{"formula": "Hf3Zr", "sg": "No. 221", "xc": "r2SCAN meta-GGA", "density [g/cm³]": 11.46, "average nearest-neighbour interatomic distance [angstrom]": 3.178, "lattice parameter a [angstrom]": 4.495, "mean distance d_avg of the 12 nearest atoms from the Hf site [angstrom]": 3.178}